- MnZnS2 (space group Cm): mBJ calculated energy band gap 1.97 eV